{"formula": "trigonal Li2TiCl6", "sg": "P-31m, #162", "xc": "r²SCAN+rVV10", "net magnetization [μB/atom]": 0.00}
{"formula": "YRh6Si3P", "sg": "P-6m2", "xc": "DFT-r2SCAN", "net magnetization [μB/atom]": 0.00}
{"formula": "RuCu2AlSi", "sg": "P4mm", "xc": "DFT-r2SCAN", "net magnetization [μB/atom]": 0.00}
{"formula": "Ba2MgMoN4", "sg": "P3121", "xc": "DFT-PBEsol", "net magnetization [μB/atom]": 0.00}